{"compound": "Cs2BaSrTe2F2", "space_group": "P4mm", "method": "vdW-DF3-opt2", "remark": "doubtful: the cell and its end members may not have kept one structure", "energy of mixing from CsBaTeF and CsSrTeF in the P4/nmm structure [meV/atom]": 5.056}